Compound; Case; Theory; Remark; Result
amorphous InGaZnO4 quenched at 3 K/ps; "O atom (bonded to 1 In and 2 Ga; 2.83 Å from the defect) at interstitial H (charge -1; as H on metal; nearest metals Zn at 1.5 Å, Ga at 2.5 Å, Ga at 2.7 Å, In at 2.9 Å and Ga at 3.0 Å)"; HSE06 on r2SCAN geometries; "such values missed their lab check; a learned potential made the glass; usually not the lowest form at this charge; includes a lasting rearrangement of the glass"; oxygen-17 quadrupolar coupling C_Q 6.37 MHz
amorphous mixed oxide of indium, gallium and zinc in the atomic proportions 3:1:2; O atom (bonded to 2 Ga and 1 Zn at 1.83 to 1.94 Å) (the higher in coupling of 2 such), pristine, quenched model 4; HSE06 on r2SCAN geometries; "such values missed their lab check; a learned potential made the glass"; oxygen-17 quadrupolar coupling C_Q 5.83 MHz
a-In-Ga-O (cation ratio In:Ga = 1:1); O atom (bonded to 1 In and 2 Ga at 1.82 to 2.09 Å), pristine, quenched model 4; LAK on r2SCAN geometries; "such values missed their lab check; a learned potential made the glass"; oxygen-17 quadrupolar coupling C_Q 4.92 MHz
amorphous In-Ga-Zn oxide (In:Ga:Zn = 2:1:1); "O atom (bonded to 2 In, 1 Ga and 1 Zn; 3.23 Å from the defect) at interstitial H (charge +1; as a hydroxyl; nearest metals Ga at 2.4 Å, In at 2.5 Å, Zn at 2.6 Å, In at 2.6 Å and Zn at 3.0 Å)"; LAK on r2SCAN geometries; "such values missed their lab check; a learned potential made the glass"; oxygen-17 quadrupolar coupling C_Q -3.11 MHz
a-In-Zn-O (cation ratio In:Zn = 1:2); O atom (bonded to 1 In and 2 Zn at 1.88 to 2.12 Å), pristine, quenched model 2; r2SCAN with semicore states; "such values missed their lab check; a learned potential made the glass"; oxygen-17 quadrupolar coupling C_Q 3.74 MHz
amorphous mixed oxide of indium, gallium and zinc in the atomic proportions 4:1:1; "O atom (bonded to 2 In and 1 Ga; 3.23 Å from the defect) at interstitial H (charge -1; as H on metal; nearest metals In at 1.9 Å, In at 2.2 Å, In at 2.5 Å, In at 2.6 Å and Zn at 3.2 Å)"; r²SCAN; "such values missed their lab check; a learned potential made the glass; usually not the lowest form at this charge; includes a lasting rearrangement of the glass"; "oxygen-17 quadrupolar coupling C_Q 5.09 MHz; electric-field-gradient (EFG) asymmetry η 0.45"
amorphous In-Ga-Zn oxide (In:Ga:Zn = 1:4:1); "O atom (bonded to 3 Ga; 3.62 Å from the defect) at interstitial H (charge +1; as a hydroxyl; nearest metals In at 2.4 Å, Ga at 2.5 Å, Ga at 2.6 Å, Ga at 2.8 Å and Ga at 3.0 Å)"; r²SCAN; "such values missed their lab check; a learned potential made the glass"; "oxygen-17 quadrupolar coupling C_Q 5.36 MHz; electric-field-gradient (EFG) asymmetry η 0.51"
amorphous mixed oxide of indium, gallium and zinc in the atomic proportions 1:1:4; "O atom (bonded to 2 In, 1 Ga and 1 Zn; 3.07 Å from the defect) at interstitial H (charge -1; as a hydroxyl; nearest metals Ga at 2.5 Å, Zn at 2.7 Å, In at 2.8 Å, Ga at 3.4 Å and Zn at 3.6 Å)"; r²SCAN; "such values missed their lab check; a learned potential made the glass; metals trap two of the electrons, and in HSE06 such forms are almost never as stable as charge +1; includes a lasting rearrangement of the glass; the sign means little, as η is near 1"; "oxygen-17 quadrupolar coupling C_Q 3.28 MHz; electric-field-gradient (EFG) asymmetry η 0.92"
amorphous In-Ga-Zn oxide (In:Ga:Zn = 1:3:6); "O atom (bonded to 1 Ga and 3 Zn; 3.74 Å from the defect) at interstitial H (charge -1; as a hydroxyl; nearest metals Zn at 2.4 Å, Zn at 2.5 Å, Zn at 2.6 Å, Ga at 2.6 Å and Zn at 3.0 Å)"; LAK on r2SCAN geometries; "such values missed their lab check; a learned potential made the glass; metals trap two of the electrons, and in HSE06 such forms are almost never as stable as charge +1; includes a lasting rearrangement of the glass"; oxygen-17 quadrupolar coupling C_Q 3.60 MHz
amorphous mixed oxide of indium, gallium and zinc in the atomic proportions 2:1:2; O atom (bonded to 3 In and 1 Zn at 2.05 to 2.28 Å), pristine, quenched model 1; HSE06 on r2SCAN geometries; "such values missed their lab check; a learned potential made the glass"; oxygen-17 quadrupolar coupling C_Q 2.20 MHz
a-In-Ga-O (cation ratio In:Ga = 2:1); "O atom (bonded to 4 In; 2.70 Å from the defect) at interstitial H (charge -1; as H on metal; nearest metals In at 1.9 Å, In at 1.9 Å, In at 2.8 Å, In at 3.0 Å and In at 3.3 Å)"; HSE06 on r2SCAN geometries; "such values missed their lab check; a learned potential made the glass; usually not the lowest form at this charge; includes a lasting rearrangement of the glass"; oxygen-17 quadrupolar coupling C_Q 2.69 MHz
amorphous mixed oxide of indium, gallium and zinc in the atomic proportions 1:1:2; O atom (bonded to 1 In, 1 Ga and 2 Zn at 1.89 to 2.49 Å), pristine, quenched model 2; LAK on r2SCAN geometries; "such values missed their lab check; a learned potential made the glass"; oxygen-17 quadrupolar coupling C_Q 3.90 MHz